Computed values

We ran r2SCAN+rVV10 on the PrAuSb2 (100) surface (P4/nmm, #129) (PrAuSb2-terminated, with PrAuSb2 beneath) and found that its perpendicular relaxation of the outermost praseodymium atoms away from the slab's central plane is -0.24 angstrom and its perpendicular relaxation of the outermost gold atoms away from the slab's central plane is -0.29 angstrom. We ran r2SCAN on the (001) surface of Y5Rh4Ir (P4/mmm) (ending in half a plane of Y over Rh, Y, Rh, Y and Ir) and found that its perpendicular relaxation of the outermost yttrium atoms away from the slab's central plane is -0.24 angstrom. When the CaFe2(P2O7)2 (001) surface (P-1, #2) (terminated by half a layer of CaFe, with O beneath) is calculated with r2SCAN+U, the perpendicular relaxation of the outermost calcium atoms away from the slab's central plane is -0.29 angstrom and the perpendicular relaxation of the outermost iron atoms away from the slab's central plane is -1.29 angstrom. When the Zr2Cr4Si5 (010) surface (Ibam, #72) (Si-terminated, with Cr beneath) is calculated with r2SCAN, the perpendicular relaxation of the outermost silicon atoms away from the slab's central plane is -0.01 angstrom. When the O1-NiO2 (0001) surface (O-terminated, with Ni beneath) is calculated with r2SCAN+U+rVV10, the perpendicular relaxation of the outermost oxygen atoms away from the slab's central plane is 0.00 angstrom. When the Pd5B2 (100) surface (C2/c, #15) (Pd-terminated, with B beneath) is calculated with r2SCAN, the perpendicular relaxation of the outermost palladium atoms away from the slab's central plane is -0.08 angstrom. When the SrZrP2 (10-14) surface (R-3m, #166) (P-terminated, with SrZr beneath) is calculated with r2SCAN, the perpendicular relaxation of the outermost phosphorus atoms away from the slab's central plane is 0.01 angstrom. When the columbite-type MgV2O6 (100) surface (O-terminated, with V beneath) is calculated with r2SCAN, the perpendicular relaxation of the outermost oxygen atoms away from the slab's central plane is -0.09 angstrom. When the BaAg2SiS4 (001) surface (I222, #23) (Ag-terminated, with 2 S beneath) is calculated with r2SCAN, the perpendicular relaxation of the outermost silver atoms away from the slab's central plane is -0.41 angstrom. When the (101) surface of MgRuSn4 (I4/mcm) (ending in half a plane of Mg over Sn) is calculated with r2SCAN, the perpendicular relaxation of the outermost magnesium atoms away from the slab's central plane is -0.19 angstrom. When the Nb2Cr2C3 (100) surface (C2/m, #12) (terminated by half a layer of C, with Nb beneath) is calculated with r2SCAN, the perpendicular relaxation of the outermost carbon atoms away from the slab's central plane is -0.17 angstrom. When the LaGa2Al2 (101) surface (I4/mmm, #139) (terminated by half a layer of La, with Al beneath) is calculated with r2SCAN, the perpendicular relaxation of the outermost lanthanum atoms away from the slab's central plane is -0.31 angstrom. We ran r2SCAN on the Ca2Nb2O7 (110) surface (Cmc21, #36) (CaO-terminated, with O beneath) and found that its perpendicular relaxation of the outermost calcium atoms away from the slab's central plane is -0.10 angstrom and its perpendicular relaxation of the outermost oxygen atoms away from the slab's central plane is 0.01 angstrom. When the BaMnIrO6 (0001) surface (P312, #149) (terminated by half a layer of Ba, with 3 O beneath) is calculated with r2SCAN+U, the perpendicular relaxation of the outermost barium atoms away from the slab's central plane is -0.44 angstrom. We ran r2SCAN on the (001) surface of SrRhSi2 (P21/m) (ending in Si over Sr) and found that its perpendicular relaxation of the outermost silicon atoms away from the slab's central plane is -0.49 angstrom. When the GdMoO4 (110) surface (I41/amd, #141) (terminated by half a layer of O, with half a layer of GdMo, half a layer of O and 2 O beneath) is calculated with r2SCAN+U, the perpendicular relaxation of the outermost oxygen atoms away from the slab's central plane is 0.06 angstrom.